{"compound": "chalcopyrite GaAlAs₂", "method": "GW (G₀W₀@r2SCAN)", "calculated Eg [eV]": 1.9}
{"compound": "Ag₆P₂Te₇S", "space_group": "Pm", "method": "HSE06", "E_f [eV per atom]": -0.1}
{"compound": "RhCo₂Al₄", "space_group": "R3̄m", "method": "HSE06", "remark": "doubtful: it includes the strain energy of another functional's geometry", "E_f [eV per atom]": -0.5}
{"compound": "Ta₃Mn", "space_group": "P4/mmm", "system": "(1 1 0) facet, 6.6 Å slab", "method": "r2SCAN", "electronic density of states near the Fermi level (within about 0.2 eV) [states/eV per atom]": 1.279}
{"compound": "TiCo₂Ga₃", "space_group": "Cmcm", "method": "MACE-MPA-0 (machine-learned potential)", "E_f [eV per atom]": -0.3}
{"compound": "Hf₂Zr₂SSe₇", "space_group": "P3m1", "system": "neutral interstitial Hf, 48-site supercell, all Δμ = 0 relative to the elemental phases", "method": "vdW-DF-cx", "remark": "doubtful: it includes the strain energy of another functional's geometry", "energy of formation [eV]": -1.1}
{"compound": "WMo₂Se₄Te₂", "space_group": "Cm", "system": "ultrathin sheet, 1 ML", "method": "PET-OMat-S+D3(BJ) (machine-learned potential)", "cleavage energy Ecl [J/m^2]": 0.6}
{"compound": "Ba₂AgGa₃", "space_group": "Fmmm", "system": "Ba-site K (next to 2 Ag and 10 Ga), substituted fraction x = 1/8", "method": "PBEsol", "electronic density of states near the Fermi level (within about 0.4 eV) [states/eV per atom]": 0.721}
{"compound": "Sc₄ZrO", "space_group": "P1̄", "system": "neutral interstitial Zr, 36-site supercell, all Δμ = 0 relative to the elemental phases", "method": "PBEsol", "energy of formation [eV]": 2.3}
{"compound": "RuAlO₄", "space_group": "P2₁/c", "system": "O-site S (next to 2 Al and 1 Ru), substituted fraction x = 1/24", "method": "r2SCAN+D3(BJ)-ATM", "remark": "doubtful: it includes the strain energy of another functional's geometry", "substitution energy E_sub [eV]": 3.5}
{"compound": "BaYZn₂Ge₂", "system": "(112̄0)-oriented slab, approximately 8 Å thick, indexed in the unit cell of the ordered structure", "method": "PBEsol", "vacuum work function [eV]": 3.4}
{"compound": "PtAu₄Ag", "space_group": "Cmc2₁", "method": "r2SCAN", "a-axis lattice constant [Å]": 2.877, "b-axis length [Å]": 14.87, "lattice parameter c [Å]": 9.572, "D_calc [g/cm^3]": 17.70, "nearest-neighbor distance averaged over all atoms [Å]": 2.843, "shortest nearest-neighbor distance [Å]": 2.834}
{"compound": "NaMnSi₂O₆", "space_group": "C2/c", "system": "neutral vacant Na site, calculated in a cell of 40 atoms", "method": "r2SCAN", "remark": "doubtful", "calculated largest gap near EF [eV]": 0.623}
{"compound": "Rh₃Ni", "space_group": "Pm3̄m", "system": "(1 1 1) facet, 8.6 Å slab", "method": "PBEsol", "vacuum work function [eV]": 5.3}
{"compound": "Au2CuSn3", "space_group": "Cmcm", "system": "(110) surface, 8.3 Å film", "method": "SG4", "electronic density of states near the Fermi level (within about 0.2 eV) [states/eV per atom]": 0.442}
{"compound": "RaPtBr3Cl3", "space_group": "Cm", "method": "mBEEF", "orientationally averaged effective hole mass (harmonic average) [m0]": 2.029, "mixing enthalpy with respect to R3̄m RaPtCl₆ and R3̄m RaPtBr₆ [meV atom⁻¹]": 4.489}